At the r2SCAN meta-GGA level, CaHfO3 in Im-3 shows a formation enthalpy of -3.61 eV per atom. In the lab, CaHfO3 (Pnma) shows a formation enthalpy of -433 kcal/mol (298 K). According to r2SCAN meta-GGA, Ti2CrSi6 in C222 has a formation enthalpy of -0.39 eV per atom. According to r²SCAN+U+rVV10, FeAsO₇S in P3̄ has a formation enthalpy of -1.46 eV per atom. According to r2SCAN meta-GGA, MoRe7Al4 in P4mm has a formation enthalpy of -0.23 eV per atom. According to r2SCAN meta-GGA, Zn3Ti2GeN6 in Cm has a formation enthalpy of -0.78 eV per atom. According to r²SCANh, Zn₂Cd₂PS₂Br in P222₁ has a formation enthalpy of -0.72 eV per atom. According to r²SCAN+D4, BiLi₅Te in P6₃/mmc has a formation enthalpy of -0.85 eV per atom. At the r2SCAN meta-GGA level, SnMgCa₃Te₅ in R3m shows a formation enthalpy of -1.39 eV per atom. At the r2SCAN meta-GGA level, CrGaSiO₅ in P1̄ shows a formation enthalpy of -2.52 eV per atom. According to r2SCAN meta-GGA, Ti₈Hf₃GdO₂₃Cl in P1 has a formation enthalpy of -3.39 eV per atom. At the r2SCAN meta-GGA level, CuPrGe₃ in Cmmm shows a formation enthalpy of -0.46 eV per atom. At the r²SCAN+rVV10 level, VO(NO3)3 in P21/c shows a formation enthalpy of -0.81 eV per atom.